DFT results

Task: estimate the rev-vdW-DF2 result for aluminum replacing one tantalum atom 3.7 Å below the nitrogen-terminated (10-11) face of ε-phase TaN (remark: this method missed its lab check on pure metals).
Answer: substitution energy (Al taken from solid Al, Ta returned to solid Ta) 1.84 eV

Q: What does rev-vdW-DF2 give for the TiN(100) surface with one N atom 4.3 Å below it replaced by Cu (remark: this method missed its lab check on pure metals; run without spin, though it may be magnetic)?
A: The substitution energy (Cu taken from solid Cu, N returned to gaseous NH3 minus 3/2 H2) is 5.50 eV.

Q: What does rev-vdW-DF2 give for Ta substituting for one Si atom at a depth of 2.3 Å in Mo/Si-terminated tetragonal MoSi2(110) (remark: this method missed its lab check on pure metals)?
A: The substitution energy (Ta taken from solid Ta, Si returned to solid Si) is 1.68 eV and the segregation energy (from the like site 4.5 Å deep, negative if this site is favored) is -0.44 eV.

Task: estimate the RPBE on rescaled rev-vdW-DF2 geometries result for zirconium incorporated substitutionally at one site in the highest atomic plane of the stepped rhodium (211) surface (remark: the same calculation in rev-vdW-DF2 missed its lab check on pure metals).
Answer: substitution energy (Zr taken from solid Zr, Rh returned to solid Rh) -2.33 eV and segregation energy (from the like site 4.5 Å deep, negative if this site is favored) -0.40 eV

Task: estimate the PBEsol on r2SCAN geometries result for V substituting for Zr in amorphous Zr41Si11N48 (mean over sites) (remark: not checked against measurements; a learned potential made the glass).
Answer: substitution energy (against bulk V and bulk Zr) 1.81 eV

Q: What does RPBE on rescaled rev-vdW-DF2 geometries give for Pd in place of one Cu atom 3.6 Å below the Cu(100) surface (remark: the same calculation in rev-vdW-DF2 missed its lab check on pure metals)?
A: The substitution energy (Pd taken from solid Pd, Cu returned to solid Cu) is -0.41 eV and the segregation energy (from the like site 5.4 Å deep, negative if this site is favored) is 0.00 eV.

Task: estimate the rev-vdW-DF2 result for Rh in place of one Al atom 2.8 Å below the Al-terminated RuAl(100) surface (remark: this method missed its lab check on pure metals).
Answer: substitution energy (Rh taken from solid Rh, Al returned to solid Al) 1.99 eV and segregation energy (from the like site 5.8 Å deep, negative if this site is favored) -0.20 eV

Q: What does RPBE on rescaled rev-vdW-DF2 geometries give for silicon (Si) on one Ti site 3.1 Å below the Si/Ti-terminated TiSi(210) surface (axes b < c < a, Si relaxes off the site) (remark: the same calculation in rev-vdW-DF2 missed its lab check on pure metals; a host atom moved far off its site)?
A: The substitution energy (Si taken from solid Si, Ti returned to solid Ti) is 3.18 eV and the segregation energy (from the like site 5.1 Å deep, negative if this site is favored) is -0.63 eV.